First-principles data

low-density a-InGaZnO₄ model with ρ = 4.75 g·cm⁻³, Ga atom (bonded to 4 O at 1.79 to 1.86 Å), undefected host, quenched structure no. 7
functional: r2SCAN with semicore states
remark: such values missed their lab check; a learned potential made the glass
C_Q(⁷¹Ga): -9.4 MHz

amorphous multicomponent oxide with In, Ga and Zn cations in a mole ratio of 2:1:1, O atom (of a hydroxyl; neighbours Zn at 2.10 Å (which has 4 O), In at 2.21 Å (5 O), In at 2.28 Å (5 O); H at 1.007 Å; 1.01 Å from the defect) at interstitial H (charge +1; as a hydroxyl; nearest metals Ga at 2.5 Å, Zn at 2.6 Å, In at 2.7 Å, Zn at 2.8 Å and In at 3.0 Å)
functional: HSE06 ΔSCF on r2SCAN geometries
remark: a learned potential made the glass; includes a lasting rearrangement of the glass; without the cell's charged background, about 0.2 eV higher per unit of positive charge
O 1s core-level shift (CLS) from the mean O binding energy in the pristine film: 1.14 eV

β-Si3N4(0001) with 6.0 NH2 and 6.0 NH per nm², band of the antisymmetric deformation of CH3 bonded to N (8 modes per cell) at the reacting site after the step N-H* + HfCp(NMe2)3 → N-Hf(C5H5)(NMe2)2* + HNMe2, 1.5 nm² cell
functional: r2SCAN+rVV10
remark: such values missed their lab check in r2SCAN+rVV10; the product may have lower forms
lower end of the band's harmonic frequency range: 1457 cm-1
harmonic frequency ω of the band's highest-frequency mode: 1503 cm-1
band position in the harmonic approximation with the electric vector perpendicular to the surface: 1494 cm-1
ω_harm (E ∥ surface): 1479 cm-1

amorphous multicomponent oxide with In, Ga and Zn cations in a mole ratio of 1:1:4, Zn atom (neighbours O at 1.97, 2.01 and 2.02 Å; H at 1.62 Å; nearest metal Zn at 2.82 Å; 1.62 Å from the defect) at an O vacancy holding two H (charge 0; as two H on metals; the missing O was bonded to 1 In and 3 Zn; nearest metals Zn at 1.9 Å, Zn at 2.1 Å, Zn at 2.3 Å, In at 2.6 Å and Zn at 3.1 Å)
functional: DFT-r2SCAN
remark: such values missed their lab check; a learned potential made the glass; the sign means little, as η is near 1
⁶⁷Zn NQCC (C_Q): 10.2 MHz
quadrupole asymmetry parameter η: 0.94